Simulation summary

* orthorhombic HfPtSi (space group Pnma, #62), Si-site Ga, 1 in 8: DFT (r2SCAN) calculated E_LUMO − E_HOMO 0.000 eV
* monoclinic ordered Mg0.25Cd0.5Zn0.25O (space group Cm, #8), O-site N (site 6 of 8), 12.5% N: r2SCAN+D3(BJ) calculated E_LUMO − E_HOMO 0.000 eV
* Ag2HgSiSe2Te2 (space group C2): vdW-DF-cx calculated E_LUMO − E_HOMO 0.143 eV
* orthorhombic LaAsS (space group Pnma, #62), S-site Te, 1 in 8: hybrid DFT (HSE06) calculated E_LUMO − E_HOMO 0.065 eV
* tetragonal B4PAsSb2 (space group I-42m, #121), neutral B vacancy defect, 32-atom cell: mBJ (remark: doubtful: the moment doesn't fit the electron count, so bands are partly filled on this k-mesh) calculated E_LUMO − E_HOMO 0.000 eV
* monoclinic lanthanum dititanate (La2Ti2O7) (space group C2/m, #12), neutral O vacancy defect (site 1 of 3), 33-atom cell: DD-r2SCANH calculated E_LUMO − E_HOMO 3.657 eV
* InGaO3 II, Ga-site Ru, 1 in 6: AM05 calculated E_LUMO − E_HOMO 0.000 eV
* monoclinic HCuTlSeO5 (space group P2_1/m, #11), Tl-site Pb, 1 in 4: HISS (remark: not the ground state) calculated E_LUMO − E_HOMO 0.422 eV, net μ_spin per cell 3 Bohr magnetons, largest on-site spin moment 0.817 Bohr magnetons